Calculated properties

We ran GGA-PBEsol on silicon at the germanium position (Si(Ge)) in A15 GeV3 (Pm-3n) (1/8 substitution) and found that its substitution energy E_sub is -0.5 eV. When hafnium at the tantalum position (Hf(Ta)) in C15 TaV2 (1/8 substitution) is calculated with r²SCAN, the substitution energy E_sub is 0.6 eV. When bromine at the tellurium position (BrTe) (site 2 of 3) in ordered PtTe1.75S0.25 (P3) (1/21 substitution) is calculated with PET-MAD-S 1.6 (machine-learned potential) (remark: doubtful: it includes the strain energy of another functional's geometry), the substitution energy E_sub is 0.6 eV. When As substituting for Ge in GeSi2 (P-3m1) (1 in 8) is calculated with RPBE (remark: doubtful: it includes the strain energy of another functional's geometry), the substitution energy E_sub is 0.6 eV. We ran GGA-PBE on a substitutional platinum atom (PtPd) in face-centered cubic palladium (1/27 substitution) and found that its substitution energy E_sub is -0.1 eV. We ran LDA on manganese at the cobalt position (MnCo) in fluorite-type cobalt disilicide (Fm-3m) (1/8 substitution) (remark: doubtful: it includes the strain energy of another functional's geometry) and found that its substitution energy E_sub is 1.5 eV. When Fe substituting for Nb in NbWS4 (P-6m2) (1 in 4) is calculated with MACE-MPA-0 (machine-learned potential) (remark: doubtful: it includes the strain energy of another functional's geometry), the substitution energy E_sub is 2.3 eV. When Re substituting for W in NbWS2Te2 (P-6m2) (1 in 4) is calculated with rev-vdW-DF2, the substitution energy E_sub is 1.6 eV. We ran optB88-vdW on mercury at the cadmium position (HgCd) in CdIPSr (Pmm2) (1/8 substitution) (remark: doubtful: it includes the strain energy of another functional's geometry) and found that its substitution energy E_sub is 0.3 eV. When selenium at the sulfur position (SeS) (site 3 of 6) in ordered Hg0.5Zn0.5S (Cm) (1/18 substitution) is calculated with LDA (remark: doubtful: it includes the strain energy of another functional's geometry), the substitution energy E_sub is 0.2 eV. We ran MACE-MPA-0+D3(BJ) (machine-learned potential) on Cl substituting for Te (site 2 of 6) in BiSb2Te3 (P3m1) (1 in 18) and found that its substitution energy E_sub is -0.7 eV. When cadmium at the aluminum position (CdAl) (site 2 of 5) in ordered W0.5Mo0.5Al5 (P312) (1/30 substitution) is calculated with PW91 (remark: doubtful: it includes the strain energy of another functional's geometry), the substitution energy E_sub is 1.4 eV. When indium at the germanium position (InGe) (site 1 of 2) in GeN4Si2 (Pm) (1/4 substitution) is calculated with GGA-PBE (remark: doubtful), the substitution energy E_sub is 3.3 eV. We ran MACE-MPA-0 (machine-learned potential) on gold at the zinc position (AuZn) in sphalerite zinc selenide (1/16 substitution) and found that its substitution energy E_sub is 1.8 eV. When boron at the silicon position (BSi) in orthorhombic tridymite (silica) (C222_1) (1/12 substitution) is calculated with GGA-PBEsol, the substitution energy E_sub is 4.1 eV. When chlorine at the selenium position (ClSe) in ordered SnS1.5Se0.5 (Imm2) (1/4 substitution) is calculated with revPBE (remark: doubtful: it includes the strain energy of another functional's geometry), the substitution energy E_sub is -0.5 eV. When arsenic at the selenium position (AsSe) (site 1 of 2) in HfSSe (P-3m1) (1/16 substitution) is calculated with r2SCAN+D3(BJ), the substitution energy E_sub is 2.3 eV. We ran LDA on indium at the aluminum position (InAl) in Al4CuPt (I422) (1/16 substitution) and found that its substitution energy E_sub is 0.6 eV. When boron at the carbon position (BC) (site 2 of 3) in C6Ge5Si (P31m) (1/18 substitution) is calculated with AM05 (remark: doubtful: it includes the strain energy of another functional's geometry), the substitution energy E_sub is 0.9 eV. When hafnium at the tantalum position (HfTa) in C4Nb2TaTi (P2/m) (1/4 substitution) is calculated with PET-OMat-S (machine-learned potential), the substitution energy E_sub is -0.6 eV. We ran MACE-MPA-0 (machine-learned potential) on manganese at the cobalt position (MnCo) in B2Co2Y (I4/mmm) (1/10 substitution) and found that its substitution energy E_sub is 0.5 eV. We ran LDA on gallium at the germanium position (GaGe) (site 4 of 4) in ordered Ge0.8Si0.2 (C2/m) (1/24 substitution) (remark: doubtful) and found that its substitution energy E_sub is 0.1 eV. When indium at the silicon position (InSi) (site 5 of 5) in GePbSi14 (P-42m) (1/28 substitution) is calculated with rSCAN (remark: doubtful: it includes the strain energy of another functional's geometry), the substitution energy E_sub is 0.7 eV. When Hg substituting for Ga (next to 3 As and 1 Sb) in In2GaSbAs2 (P3m1) (1 in 6) is calculated with MACE-MPA-0 (machine-learned potential), the substitution energy E_sub is 0.4 eV.